Calculated properties

Calculations on the (010) surface of Ag2CrGaF8 (space group Cmmm) (3.8 Å film) with r2SCAN yield an ionisation energy of 6.78 eV.

With PBEsol, we obtain for a Se_O center (6-fold site) in hexagonal lanthana (space group P-3m1) (1 in 18) a ΔE_sub of 2.89 eV.

With PBEsol, we obtain for a W_Ti center (site 2 of 2) in Ti4SnC2P (space group P-6m2) (1 in 16) a ΔE_sub of 1.37 eV.

With PBEsol, we obtain for a (100)-oriented Au8In surface (space group C2/m) (8.6 Å film) a computed band gap E_g of 0.00 eV.

Calculations on a vanadium dopant on a Cr site in CrMn2Ni (space group Fm-3m) (1 in 8) with PBEsol (remark: doubtful) yield an electronic DOS in a window of about ±0.4 eV centered on the Fermi energy of 1.054 states/eV per atom, a spin polarization around the Fermi energy of -39.47 %, a net spin magnetic moment per cell of 33.37 μ_B and a maximum site-projected spin moment of 2.426 μ_B.

Calculations on an ultrathin sheet of BiSbS3 (space group C2/m) (1 layer) with r²SCAN+D3(BJ) yield an ionisation energy of 6.36 eV.

With HISS, we obtain for Ti4Co (space group I4/m) a computed band gap E_g of 0.00 eV.

Calculations on a Sb_Ge center in Mg2YCu2Ge2 (space group R-3m) (1 in 8) with PBEsol yield an electronic DOS in a window of about ±0.4 eV centered on the Fermi energy of 0.233 states/eV per atom.